| formula | case | functional | remark | result |
|---|---|---|---|---|
| (110) face of bare tantalum | ordered monolayer of the amine C8H19N (R-NH2 → RNH2*, R = octyl), 4.35 molecules per nm², 1 per cell | rev-vdW-DF2 | - | gauche defect count of the molecular tails 0 per cell; avg. no. of bonds to substrate 1 per molecule; adsorbate–surface N–Ta bond length 2.34 Å |
| (111) face of bare rhodium | ordered monolayer of the carboxylic acid C12H25NO2 (R-COOH → RCOO* + ½ H2, R = 11-aminoundecyl), 4.6 molecules per nm², 2 per cell | rev-vdW-DF2 | - | gauche defect count of the molecular tails 0 per cell; avg. no. of bonds to substrate 2 per molecule; average O(molecule)–Rh(surface) bond distance 2.08 Å |
| (111) face of bare nickel | ordered monolayer of the phosphonic acid C11H23O3P (R-PO(OH)2 → RPO3H* + ½ H2, R = undec-10-enyl), 4.81 molecules per nm², 1 per cell | rev-vdW-DF2 | - | gauche defect count of the molecular tails 0 per cell; avg. no. of bonds to substrate 2 per molecule; average O(molecule)–Ni(surface) bond distance 1.97 Å |
| (111) face of bare aluminum | ordered monolayer of the phosphonic acid C4H11O3P (R-PO(OH)2 → RPO3H* + ½ H2, R = butyl), 4.84 molecules per nm², 1 per cell | rev-vdW-DF2 | - | gauche defect count of the molecular tails 0 per cell; avg. no. of bonds to substrate 2 per molecule; average O(molecule)–Al(surface) bond distance 1.96 Å |
| bare Mo(110) | ordered monolayer of the alcohol C10H5F17O (R-OH → RO* + ½ H2, R = 1H,1H,2H,2H-perfluorodecyl), 2.38 molecules per nm², 1 per cell | rev-vdW-DF2 | - | gauche defect count of the molecular tails 0 per cell; avg. no. of bonds to substrate 3 per molecule; average O(molecule)–Mo(surface) bond distance 2.20 Å |
| unpassivated (010) face of β-Ga$_{2}$O$_{3}$ | ordered monolayer of the amine C18H39N (R-NH2 → RNH2*, R = octadecyl), 4.37 molecules per nm², 3 per cell | rev-vdW-DF2 | includes a rearrangement of the surface | gauche defect count of the molecular tails 0 per cell; avg. no. of bonds to substrate 1 per molecule; average N(molecule)–Ga(surface) bond distance 2.03 Å |
| clean rutile SnO$_{2}$(110) slab | ordered monolayer of the thiol C11H25NS (R-SH → RS* + H*, R = 11-aminoundecyl, H* on a surface anion), 4.66 molecules per nm², 2 per cell | rev-vdW-DF2 | sensitive to the slab's thickness | gauche defect count of the molecular tails 0 per cell; avg. no. of bonds to substrate 1 per molecule; average S(molecule)–Sn(surface) bond distance 2.54 Å |
| bare Re(0001) | ordered monolayer of the thiol C4H10S (R-SH → RS* + ½ H2, R = butyl), 3.81 molecules per nm², 1 per cell | rev-vdW-DF2 | - | gauche defect count of the molecular tails 0 per cell; avg. no. of bonds to substrate 3 per molecule; average S(molecule)–Re(surface) bond distance 2.39 Å |
| bare θ-TaN(0001), ending in Ta | ordered monolayer of the phosphonic acid C18H39O3P (R-PO(OH)2 → RPO3H* + ½ H2, R = octadecyl), 3.84 molecules per nm², 2 per cell | rev-vdW-DF2 | a head's P has sunk onto the metal, so it's no plain phosphonate; a packing that reacted further is lower, so the layer may not last; a proton has passed between the heads, so the equation gives their average form | gauche defect count of the molecular tails 0 per cell; avg. no. of bonds to substrate 3 per molecule; average O(molecule)–Ta(surface) bond distance 2.12 Å |
| Si(111), with one OH on each top Si atom | ordered monolayer of the silanetriol C4H12O3Si (O-H* + R-Si(OH)3 → O-Si(OH)2R* + H2O, R = butyl), 3.13 molecules per nm², 2 per cell | rev-vdW-DF2 | the silanes aren't cross-linked | gauche defect count of the molecular tails 0 per cell; avg. no. of bonds to substrate 1 per molecule; average Si(molecule)–O(surface) bond distance 1.67 Å |
| bare GaN(10-10) | ordered monolayer of the phosphonic acid C12H24F3O3P (R-PO(OH)2 → RPO3H* + H*, R = 12,12,12-trifluorododecyl, H* on a surface anion), 2.43 molecules per nm², 2 per cell | rev-vdW-DF2 | protons moved, so the layer isn't quite the equation's product | gauche defect count of the molecular tails 0 per cell; avg. no. of bonds to substrate 2 per molecule; average O(molecule)–Ga(surface) bond distance 1.85 Å |
| (0001) face of bare titanium | ordered monolayer of the phosphonic acid C18H39O3P (R-PO(OH)2 → RPO3H* + ½ H2, R = octadecyl), 3.37 molecules per nm², 1 per cell | rev-vdW-DF2 | r2SCAN+rVV10's magnetism here may be an artefact; a packing with broken molecules is lower, so the layer may not last; without spin, though the layer may be magnetic | gauche defect count of the molecular tails 0 per cell; avg. no. of bonds to substrate 4 per molecule; average O(molecule)–Ti(surface) bond distance 2.20 Å |
| 4H-SiC (0001) bearing a single OH on each uppermost Si atom | ordered monolayer of the silanetriol C11H27NO3Si (O-H* + R-Si(OH)3 → O-Si(OH)2R* + H2O, R = 11-aminoundecyl), 4.88 molecules per nm², 2 per cell | rev-vdW-DF2 | on the hexagonally stacked one of this polytype's two terraces; the silanes aren't cross-linked | gauche defect count of the molecular tails 0 per cell; avg. no. of bonds to substrate 1 per molecule; average Si(molecule)–O(surface) bond distance 1.65 Å |
| bare rutile GeO2(110) | ordered monolayer of the alcohol C8H18O (R-OH → RO* + H*, R = octyl, H* on a surface anion), 2.8 molecules per nm², 1 per cell | rev-vdW-DF2 | sensitive to the slab's thickness | gauche defect count of the molecular tails 0 per cell; avg. no. of bonds to substrate 1 per molecule; adsorbate–surface O–Ge bond length 1.86 Å |